Computed values

formula  system  method  remark  result
complexation reaction [Au(NO₃)(H₂O)] + NO₃⁻ → [Au(NO₃)₂]⁻ + H₂O in water  ligand, in any protonation state: nitrate  PBE0-D3(BJ)/SMD//B3LYP-D4 with 12 explicit outer waters  the same calculation in ωB97M-V/SMD missed its lab check; the method's mean absolute error on like measurements is 3.3 log units  log10 of the stability constant at 25 °C -4.0
reaction [Ba(H₂O)₉]²⁺ + C₅H₇O₂⁻ ⇌ [Ba(C₅H₇O₂)(H₂O)₇]⁺ + 2 H₂O in aqueous solution  ligand, in any protonation state: acetylacetonate  r2SCAN-D4/SMD//B3LYP-D4 with 12 explicit outer waters  the same calculation in ωB97M-V/SMD missed its lab check; the method's mean absolute error on like measurements is 2.9 log units  log10 of the stability constant at 25 °C 5.8
C₅H₇O₂⁻ binding to [Mn(H₂O)₆]³⁺ in water to give [Mn(C₅H₇O₂)(H₂O)₄]²⁺ with release of 2 H₂O  ligand, in any protonation state: acetylacetonate  LC-ωPBE-D3(BJ)/SMD//B3LYP-D4 with no outer waters  the same calculation in ωB97M-V/SMD missed its lab check; the method's mean absolute error on like measurements is 10.4 log units  log10 of the stability constant at 25 °C 34.0
the aqueous equilibrium [Pd(C2H3N3)(H2O)3]²⁺ + C2H3N3 ⇌ [Pd(C2H3N3)2(H2O)2]²⁺ + H2O  ligand, in any protonation state: 1,2,4-triazole  ωB97M-V/SMD//B3LYP-D4 with no outer waters  this method missed its lab check; the method's mean absolute error on like measurements is 9.3 log units  log10 of the stability constant at 25 °C 8.3; standard-state reaction Gibbs free energy (25 °C) -47.3 kJ mol⁻¹
stepwise complex formation reaction [InBr(H₂O)₅]²⁺ + Br⁻ ⇌ [InBr₂(H₂O)₄]⁺ + H₂O in aqueous medium  -  r2SCAN-D4/SMD//B3LYP-D4 with no outer waters  the same calculation in ωB97M-V/SMD missed its lab check; the method's mean absolute error on like measurements is 10.1 log units  log10 of the stability constant at 25 °C 10.9
complexation reaction [Au(C₂H₃N₃)(OH)] + C₂H₂N₃⁻ → [Au(C₂H₂N₃)₂]⁻ + H₂O in water  ligand, in any protonation state: 1,2,4-triazole  PBE0-D3(BJ)/SMD//B3LYP-D4 with no outer waters  the same calculation in ωB97M-V/SMD missed its lab check; the method's mean absolute error on like measurements is 10.0 log units  log10 of the stability constant at 25 °C 15.2
aqueous-phase ligand substitution [Zn(H₂O)₆]²⁺ + C₅H₇NO₄²⁻ → [Zn(C₅H₇NO₄)(H₂O)₃] + 3 H₂O  ligand, in any protonation state: L-glutamate  r2SCAN-D4/SMD//B3LYP-D4 with no outer waters  the same calculation in ωB97M-V/SMD missed its lab check; the method's mean absolute error on like measurements is 10.1 log units  log10 of the stability constant at 25 °C 17.2
aqueous-phase ligand substitution [VO(H₂O)₅]²⁺ + C₂O₄²⁻ → [VO(C₂O₄)(H₂O)₃] + 2 H₂O  ligand, in any protonation state: oxalate  ωB97M-V/SMD//B3LYP-D4 with no outer waters  this method missed its lab check; the method's mean absolute error on like measurements is 9.3 log units  log10 of the stability constant at 25 °C 21.8; standard-state reaction Gibbs free energy (25 °C) -124.2 kJ mol⁻¹
formation of [CeF₃(H₂O)₅]⁺ from [CeF₂(H₂O)₇]²⁺ and F⁻ in aqueous solution with release of 2 H₂O  -  ωB97M-V/C-PCM//B3LYP-D4 with no outer waters  the same calculation in ωB97M-V/SMD missed its lab check  log10 of the stability constant at 25 °C 29.4
the aqueous equilibrium [Cd(C2H3N3)(H2O)5]²⁺ + C2H3N3 ⇌ [Cd(C2H3N3)2(H2O)4]²⁺ + H2O  ligand, in any protonation state: 1,2,4-triazole  PBE0-D3(BJ)/SMD//B3LYP-D4 with 12 explicit outer waters  the same calculation in ωB97M-V/SMD missed its lab check; the method's mean absolute error on like measurements is 3.3 log units  log10 of the stability constant at 25 °C 2.5
the aqueous equilibrium [Cd(SO4)(H2O)5] + SO4²⁻ ⇌ [Cd(SO4)2(H2O)4]²⁻ + H2O  ligand, in any protonation state: sulfate  ωB97M-V/C-PCM//B3LYP-D4 with no outer waters  the same calculation in ωB97M-V/SMD missed its lab check  log10 of the stability constant at 25 °C 11.8
the aqueous equilibrium [Cu(H2O)6]²⁺ + C5HF6O2⁻ ⇌ [Cu(C5HF6O2)(H2O)4]⁺ + 2 H2O  ligand, in any protonation state: hexafluoroacetylacetonate  PBE0-D3(BJ)/SMD//B3LYP-D4 with 12 explicit outer waters  the same calculation in ωB97M-V/SMD missed its lab check; the method's mean absolute error on like measurements is 3.3 log units  log10 of the stability constant at 25 °C 7.7
reaction of [Ce(H₂O)₈]³⁺ with C₃H₆NO₂⁻ in water to give [Ce(C₃H₆NO₂)(H₂O)₇]²⁺ and H₂O  ligand, in any protonation state: L-alaninate  r2SCAN-D4/SMD//B3LYP-D4 with no outer waters  the same calculation in ωB97M-V/SMD missed its lab check; the method's mean absolute error on like measurements is 10.1 log units; Ce's f orbital was held fixed, which can move it by several kJ/mol  log10 of the stability constant at 25 °C 10.1
coordination of the C₂H₃O₂⁻ anion to [Sn(C₂H₃O₂)(H₂O)₃]⁺ in water to yield neutral [Sn(C₂H₃O₂)₂(H₂O)₂] and release one H₂O  ligand, in any protonation state: acetate  PBE0-D3(BJ)/SMD//B3LYP-D4 with 12 explicit outer waters  the same calculation in ωB97M-V/SMD missed its lab check; the method's mean absolute error on like measurements is 3.3 log units  log10 of the stability constant at 25 °C 2.5
displacement of H₂O from [Rh(NH₃)₄(H₂O)₂]³⁺ by NH₃ to form [Rh(NH₃)₅(H₂O)]³⁺ in aqueous solution  -  ωB97M-V/SMD//B3LYP-D4 with 12 explicit outer waters  this method missed its lab check; the method's mean absolute error on like measurements is 2.5 log units  log10 of the stability constant at 25 °C 8.7; standard-state reaction Gibbs free energy (25 °C) -49.8 kJ mol⁻¹
aqueous complexation reaction [CoBr(H₂O)₅]⁺ + Br⁻ = [CoBr₂(H₂O)₄]⁰ + H₂O  -  r2SCAN-D4/SMD//B3LYP-D4 with 12 explicit outer waters  the same calculation in ωB97M-V/SMD missed its lab check; the method's mean absolute error on like measurements is 2.9 log units  log10 of the stability constant at 25 °C -3.1